DFT results

formula & case & theory & remark & E$_f$ at the most stable site (q = 0) [eV] \\
\hline
V_O defect in amorphous InGaZnO$_4$ & 168-atom cell, configuration 5, Fermi energy at the conduction band edge, ½O$_2$ reference & DD-PBE0 & a learned potential made the glass; not checked against measurements & 2.81 \\